At the HSE level, a lanthanum-for-zirconium substitution neighboring an yttrium-for-zirconium substitution in ordered Hf0.5Zr0.5O2 [Pc] (polar orthorhombic phase, Hf and Zr in alternate (001) planes, charge -1, spin 1/2, about C1 symmetry, nucleus: Hf with 7 O at 2.03 to 2.26 Å, 2.06 Å from the atom with the most spin) (remark: this charge is never the stable one; the isotropic part lacks core polarization) shows an isotropic ¹⁷⁷Hf hyperfine coupling a of -25.9 MHz and an axial ¹⁷⁷Hf hyperfine coupling b (A∥ = a + 2b) of -0.78 MHz.

According to PBEsol on HSE06 geometries, In on Hf's site next to N on O's site in monoclinic HfO2 [P21/c] (charge -1, spin 1/2, on the O site with 3 Hf at a mean 2.08 Å, about C1 symmetry, nucleus: Hf with 6 O at 2.04 to 2.25 Å and 1 N at 2.16 Å, 2.16 Å from the atom with the most spin) (remark: this charge is never the stable one; the isotropic part lacks core polarization) has an isotropic ¹⁷⁷Hf hyperfine coupling a of -21.1 MHz and an axial ¹⁷⁷Hf hyperfine coupling b (A∥ = a + 2b) of -0.46 MHz.

At the r²SCAN on HSE06 geometries level, a lanthanum-for-hafnium substitution neighboring an oxygen vacancy in zircon-type hafnium(IV) silicate (charge -2, spin 1/2, about Cs symmetry, nucleus: Hf with 7 O at 2.10 to 2.28 Å, with the most spin) (remark: hardly checked against measurements for such a metal; the orbital term is left out, and may be large; the isotropic part lacks core polarization) shows an isotropic ¹⁷⁷Hf hyperfine coupling a of 168 MHz and an axial ¹⁷⁷Hf hyperfine coupling b (A∥ = a + 2b) of 12.0 MHz.

At the r²SCAN on HSE06 geometries level, Hf on C's site in C [Fd-3m] (charge +1, spin 1/2, about Cs symmetry, nucleus: Hf with 12 C at 1.89 to 2.66 Å, part of the defect, 1.89 Å from the atom with the most spin) (remark: hardly checked against measurements for such a metal; the orbital term is left out, and may be large; the isotropic part lacks core polarization) shows an isotropic ¹⁷⁷Hf hyperfine coupling a of -35.8 MHz and an axial ¹⁷⁷Hf hyperfine coupling b (A∥ = a + 2b) of 25.8 MHz.